Simulation summary

Compound  Symmetry  Method  Result
InZn2Pt9  No. 123  r²SCAN  formation energy per atom -0.38 eV atom⁻¹
GaRbAs2O7  No. 2  r²SCAN  density-of-states mass of conduction electrons 0.44 m_0; effective density of states in the conduction band at room temperature 7.3e+18 cm^-3; spacing of the two lowest CBs 1.90 eV; mh 7.8 m_0; effective hole mass for density of states calculations 7.7 m_0; 300 K effective density of valence-band states NV 5.4e+20 cm^-3
AgCoO2  P63/mmc  HSE  calculated E_gap 2.74 eV
GaZn2Ir  No. 194  r²SCAN  electronic density of states at the Fermi level N(EF) 0.46 per eV per atom
BaGeF6  No. 148  r²SCAN  magnitude of CQ(Ge) 5.41 MHz; max. NQR freq. (Ge) 0.902 MHz; fluorine electric field gradient (Vzz) 13.4 ×10²¹ V/m²; electric field gradient asymmetry η at the fluorine nucleus 0.26
Na3LaU2N6  C2/m  r²SCAN  La 5d orbital occupancy per atom 1.5; occupied La 5d band centre relative to the VBM -2.32 eV; La 4f orbital occupancy per atom 0.3; occupied La 4f band centre relative to the VBM -1.45 eV; U 6d orbital occupancy per atom 2.0; occupied U 6d band centre relative to the VBM -3.06 eV
ZnPtLaGe2  No. 129  r²SCAN  B0 102 GPa
Ga2Pd3  No. 139  r²SCAN  plasma energy 7.09 eV; RMS Fermi velocity 9.54 ×10⁵ m/s; ρλ 9.44 ×10⁻¹⁶ Ω m²; minimum plasma energy ħω_p 5.68 eV; largest principal plasma frequency 7.70 eV; resistivity scaling figure of merit ρλ for the best axis 7.88 ×10⁻¹⁶ Ω m²
YMg14Sn  Amm2  r²SCAN  Y 4d orbital occupancy per atom 3.0; centroid of the occupied Y 4d PDOS (EF = 0) -1.48 eV; Sn 5s orbital occupancy per atom 1.7; centroid of the occupied Sn 5s PDOS (EF = 0) -7.59 eV; Sn 5p orbital occupancy per atom 3.9; centroid of the occupied Sn 5p PDOS (EF = 0) -2.76 eV
Zn4FeSe5  R3m  r2SCAN shifted to the HSE06 gap  calculated offset of the absorption onset above the band gap 0.14 eV; photon energy at which the direct absorption coefficient reaches 10 μm⁻¹ 3.93 eV; direct-transition absorption coefficient α(589 nm) 0.00 per μm; ideal solar cell efficiency for a 0.5 μm thick absorber with direct absorption only 8.9 %
KGaGe  P-6m2  r²SCAN  electron effective mass 0.49 m_0
InZnPdBa  No. 160  r²SCAN  electronic density of states at the Fermi level N(EF) 0.37 per eV per atom